We ran SevenNet-l3i5 (machine-learned potential) on Sr2ZrTiN4 (P4mm) and found that its Voigt–Reuss–Hill shear modulus is 37.05 GPa, its E_VRH is 99.93 GPa, its elastic modulus C11 is 141.5 GPa, its elastic modulus C12 is 124.6 GPa, its elastic modulus C13 is 72.65 GPa and its elastic modulus C33 is 168.5 GPa.